Calculated properties

When cubic Ga4SbP3 (P-43m) is calculated with PET-MAD-S 1.6 (machine-learned potential), the E_mix (ref. GaP and GaSb, both F-43m) is 66.12 meV atom⁻¹.